First-principles data

Compound	Case	Theory	Remark	Result
corundum (Al₂O₃)	complex of a substitutional fluorine impurity at the oxygen site and a vacancy on the oxygen sublattice (FO–VO), net spin 0 μB at charge +3 and 1 μB at charge +2, in a metastable form at charge +3	r2SCAN	the pair isn't bound at some charges; such values missed their lab check	relaxation energy (charge +3, from the geometry of charge +2) 1.53 eV; Huang Rhys factor (charge +3, from the geometry of charge +2) 25; effective phonon energy (charge +3, along the +3/+2 configuration coordinate) 53 meV; relaxation energy (charge +2, from the geometry of charge +3) 1.56 eV; Huang Rhys factor (charge +2, from the geometry of charge +3) 25; effective phonon energy (charge +2, along the +3/+2 configuration coordinate) 53 meV
amorphous In-Ga-Zn oxide (In:Ga:Zn = 2:1:3)	O atom (bonded to 2 Ga and 1 Zn; 3.30 Å from the defect) at interstitial H (charge +1; as a hydroxyl; nearest metals Zn at 2.6 Å, Ga at 2.8 Å, In at 2.8 Å, In at 2.8 Å and Ga at 2.9 Å)	r2SCAN	not checked against measurements; a learned potential made the glass; includes a lasting rearrangement of the glass; without the cell's charged background, about 0.2 eV higher per unit of positive charge; with the core hole its sign may differ	initial-state O 1s binding-energy shift (relative to its element's mean in the defect-free film) -0.45 eV; initial-state O 1s binding-energy shift (relative to the same atom without the defect) -0.18 eV
the reaction CHCHCHCHCHCH* → CHCHCHCCHCH* + H* on Rh(100)	-	rev-vdW-DF2	not checked against measurements	reaction energy (each species adsorbed separately) -0.03 eV
amorphous InGaZnO4 with 6.9 OH per nm²	band of the skeletal bend at C bonded to three C and N (mixed with the rock of CH3 bonded to C; the highest in wavenumber of 3 such; one mode per cell) at the reacting site before the step O-SiH2(NHtBu)* + H2O → O-SiH2(OH)* + tBuNH2 (earlier: SiH2(NHtBu)2 binds at O-H and loses NHtBu as tBuNH2), 1.2 nm² cell	PBEsol	not checked against measurements; one small patch, and a learned potential made the glass	infrared intensity (per cell, field normal to the surface) 0.0 km/mol
Mo(100) surface carrying 2.5 adsorbed hydrogen atoms per nm², with no termination before adsorption	0.79 nm² cell	r2SCAN+rVV10	from a provisional projection; r2SCAN+rVV10's magnetism here may be an artefact	mean ICOHP of the intact back bonds to Mo before the modification (surface Mo bonded to 1 H of the added atoms) -2.18 eV; mean ICOHP of the intact back bonds to Mo after the modification (surface Mo bonded to 1 H of the added atoms) -1.95 eV
amorphous HfO₂ film on amorphous In₃GaZn₂O₈	O atom (bonded to 3 Hf at 2.04 to 2.31 Å; 5.0 Å from the defect's centre; 4.2 Å into the amorphous HfO2 from the interface) at an O vacancy (charge 0; 0.4 Å into the amorphous HfO2 from the interface) in a stack	HSE06 ΔSCF	atoms' shifts narrowly missed their lab check; one small model of the interface	core-level O 1s binding-energy shift (relative to the mean line inside the amorphous HfO2 without the defect) -0.16 eV
surface-hydroxylated m-HfO₂(001) (7.6 OH_br/nm²)	surface O atom (bonded to H and 2 Hf, and to Sn of the adsorbate; 0.3 Å above the adsorbate-free surface's top heavy atom) beside reacted Sn(NMe2)4 (turned into C8H25N4Sn (with H from the slab, on Hf and O)), coverage 0.95 per nm²	r2SCAN ΔSCF on r2SCAN+rVV10 geometries	its lab check passed, but had no case like this; other products may be lower	core-level O 1s binding energy (from the vacuum level of the adsorbate-free surface, calibrated to one measured line) 536.65 eV; core-level O 1s binding-energy shift (relative to the substrate's own line) 1.35 eV; initial-state part of the O 1s shift (relative to the substrate's own line) 0.66 eV; final-state (screening) part of the O 1s shift (relative to the substrate's own line) 0.69 eV
I-doped wurtzite CdS (P6₃mc) with I on 2.78% of the S sites (5.5×10²⁰ cm⁻³)	periodic array of neutral dopants, at the undoped r2SCAN+rVV10 lattice, no spin-orbit coupling	r2SCAN	the same calculation in HSE06 missed its lab check	theoretical change in the band gap on doping (between the host-like band edges) -0.002 eV